LDA gives WNi3 in P63/mmc a formation enthalpy of -0.09 eV per atom. PBEsol predicts that BiScOS2 in P4/nmm has a formation enthalpy of -1.45 eV per atom.